First-principles data

Cu2 Mg1 Sn1 Te4 in I-4, No. 82 / PBE+D2 (remark: doubtful: it includes the strain energy of another functional's geometry) / formation energy: -0.2 eV per atom
As1 Nb6 P5 in Imm2, No. 44, ε_[010] = +2.4%, uniaxial / GGA-PBEsol / density of states within about 0.4 eV of the Fermi level: 0.263 states/eV per atom / energy relative to the unstrained cell: 6.571 meV/atom / uniaxial stress, positive in tension: 5.678 GPa
Au1 Cu1 Ti2 in P4mm, No. 99 / GGA-PBE / calculated band gap: 0.0 eV
Ca1 O6 Pb1 Zr2 in Pmm2, No. 25 / SevenNet-l3i5 (machine-learned potential) (remark: without LO-TO splitting) / highest zone-center phonon frequency: 715 cm⁻¹
Ge1 N8 Si4 Zr1 in I-4, No. 82, +1.6% isotropic strain within the (001) plane / GFN1-xTB (tight binding) / energy relative to the unstrained cell: 3.058 meV/atom / mean in-plane stress, positive in tension: 2.738 GPa
Co1 Fe3 Ni3 in Cm, No. 8 / PET-OMat-S (machine-learned potential) / bulk modulus: 156 GPa
LiMnF5 in C2/c / PBE+U / largest spin moment on one atom: 2.920 μB
LiNbOH3 in P-1 / RPBE / density of states within about 0.4 eV of the Fermi level: 0.153 states/eV per atom
As2 Ge2 S1 Te4 in Cm, No. 8 / GGA-PBEsol / volume: 26 Å³ per atom
Cd1 Cl4 Sn1 in C2/m, No. 12 / HSE06@PBE / calculated smallest direct gap: 4.170 eV
Hf3 Se5 Te1, isolated sheet, uniaxial strain of +0.8% parallel to the shortest primitive vector / LDA / ionization potential: 5.5 eV
ordered Mo0.75W0.25S2 in Imm2, No. 44 / optB88-vdW (remark: doubtful: it includes the strain energy of another functional's geometry) / formation energy: -1.0 eV per atom